When Li2SrGeS3Se (Cm) (on the lattice of Li2BaGeS3Se) is calculated with HSE06 hybrid DFT, the calculated minimum direct energy gap is 3.069 eV and the harmonic mean of the directional hole effective masses is 0.880 m_e. We ran PET-OMat-S (machine-learned potential) on Y<sub>4</sub>Ag<sub>2</sub>ZnGa (R-3m) and found that its frequency of the lowest Γ-point optical mode (negative values denote imaginary frequencies) is 54.56 cm⁻¹. We ran GGA-PBEsol on Ti<sub>3</sub>Ni<sub>2</sub>Cu<sub>2</sub>Al (Pmm2) and found that its V/N is 13.3 Å3/atom. When Hg<sub>2</sub>CdSeTe<sub>2</sub> (P3m1) is calculated with PET-MAD-S 1.6 (machine-learned potential), the B<sub>0</sub> is 41 GPa.